| Formula | Functional | Remark | Migration barrier of the Cu vacancy (along [310]) [eV] | Migration barrier of the Cu vacancy (along [-130]) [eV] | Migration barrier of the Cu self-interstitial (along [310]) [eV] | Migration barrier of the Cu self-interstitial (along [-130]) [eV] |
|---|---|---|---|---|---|---|
| Cu self-diffusion along the Σ5 (001) twist grain boundary in fcc Cu | PBEsol | the same calculation in r2SCAN missed its lab check | 0.17 | 0.19 | 0.20 | 0.20 |